Calculated properties

formula & system & functional & remark & result \\
\hline
dried amorphous SiO$_{2}$ surface with strained, exposed Si and a free OH density of 1.4 nm⁻² & O atom (in CH3O3S; bonded to S; one of 2 alike) of reacted MeSO3H (split into CH3O3S (on Si) and H (on O)), at a coverage of 0.69/nm² & r²SCAN+rVV10 & one small patch, and a learned potential made the glass; the surface is metastable, as it has a lower form; other products may be lower & d_O-S 1.43 Å; perpendicular height above the outermost heavy atom of the adsorbate-free substrate 0.6 Å \\
clean Mo(110) surface & O atom (bonded to S, and to Mo of the surface; one of 2 alike) of intact adsorbed MeSO3H, at a coverage of 0.89/nm² & r²SCAN+rVV10 & at best metastable, as a reacted form is lower & d_O-S 1.46 Å; O–Mo bond length to the surface 2.35 Å; perpendicular height above the outermost heavy atom of the adsorbate-free substrate 2.4 Å \\
hydroxylated hexagonal La2O3(0001), with 10.0 OH per nm² & O atom (in CH3O3S; bonded to S, and to 2 La of the surface; accepting an H bond from O) of the adsorbed product of the step OH* + MeSO3H → O3SMe* + H2O, coverage 0.83 per nm² & r²SCAN+rVV10 & one of several forms of this termination; the surface is metastable, as it has a lower form; the product may have lower forms & d_O-S 1.49 Å; shortest adsorbate–surface O–La distance 2.70 Å; d$_{max}$(O–La_surf) 2.73 Å; H···A contact length of the accepted hydrogen bond (D = O) 2.20 Å; perpendicular height above the outermost heavy atom of the adsorbate-free substrate 0.1 Å \\